A (001)-oriented surface of Zr4Al (I4/m) (4.2 Å thick film) was studied in TM, where its density of electronic states g(E) within roughly 0.2 eV on either side of the Fermi level equals 1.388 states/eV per atom.